Pb in a dilute Ag–Pb alloy at 750 °C and −0.8 GPa / PBEsol energies in the five-frequency model (remark: positive pressure is hydrostatic tension) / activation energy of the solute's diffusion: 1.64 eV
Sb in a dilute Cu–Sb alloy at 250 °C and −0.5 GPa / PBEsol energies in the five-frequency model (remark: positive pressure is hydrostatic tension) / activation energy of the solute's diffusion: 1.75 eV
Sb in Ag at 290 °C and −0.2 GPa / PBEsol energies in the five-frequency model (remark: positive pressure is hydrostatic tension) / activation energy of the solute's diffusion: 1.60 eV
Sn in a dilute Cu–Sn alloy at 425 °C and +0.7 GPa / PBEsol energies in the five-frequency model (remark: positive pressure is hydrostatic tension) / activation energy of the solute's diffusion: 1.76 eV
Cd solute in Ag at T = 400 °C / PBEsol energies in the five-frequency model / activation energy of the solute's diffusion: 1.70 eV
Ga in a dilute Ag–Ga alloy at 415 °C and −1.5 GPa / PBEsol energies in the five-frequency model (remark: positive pressure is hydrostatic tension) / activation energy of the solute's diffusion: 1.70 eV